Computed values

Q: What does hybrid DFT (HSE06) give for LaPdGaAl$_2$ [Imm2] (remark: doubtful: it includes the strain energy of another functional's geometry)?
A: The formation enthalpy is -0.83 eV per atom.

Task: estimate the rVV10 result for SnBiSbTe$_4$ [P2/m] (remark: doubtful: the gap is so narrow that the bands may be inverted).
Answer: electron effective mass m* 0.10 mₑ

Q: What does MACE-MPA-0 (machine-learned potential) give for the V$_\text{Se}^{0}$ defect (next to 3 Cr) in Cr$_3$GaTiSe$_8$ [R3m] (26-atom cell, from the pure elements)?
A: The E$_{form}$ is 1.97 eV.

Task: estimate the AM05 result for Hf substituting for Sb in Rb3SbF6 [R3] (1 in 4).
Answer: largest on-site spin moment 0.120 Bohr magnetons

Task: estimate the MGGAC result for the Li$_\text{Ga}$ defect (site 1 of 2) in ordered Ba$_{0.5}$Sr$_{0.5}$GaAl [P4mm] (1 in 8).
Answer: density of electronic states g(E) within roughly 0.4 eV on either side of the Fermi level 0.317 states/eV per atom

Task: estimate the MS1 result for Fe$_2$Pd$_8$Pt [C2/m].
Answer: magnetic moment per atom 0.88 μB/atom

Task: estimate the DFT (LDA) result for the SrPdAuSi$_2$(100) surface [I-4m2] (8.7 Å film).
Answer: workfunction 4.16 eV

Q: What does DFT (r2SCAN) give for Mn$_3$Ge$_2$ [R-3m]?
A: The V/N is 14.8 A^3/atom.

Q: What does SevenNet-l3i5 (machine-learned potential) give for ordered Sn$_{0.75}$Si$_{0.25}$O$_2$ [Immm]?
A: The bulk modulus B$_0$ is 185 GPa.

Task: estimate the DFT (r2SCAN) result for the CrAl(110) surface [P4/nmm] (12.6 Å film).
Answer: surface energy per unit area 2.09 J m-2

Task: estimate the DFT (PBEsol) result for a (001) film of HfAg (about 13 Å thick, with Ti for the outermost Hf).
Answer: workfunction 3.77 eV

Task: estimate the DFT (r2SCAN) result for Cr substituting for In in Pd3In [Pm-3m] (1 in 8) (remark: doubtful).
Answer: ΔE$_{sub}$ 1.31 eV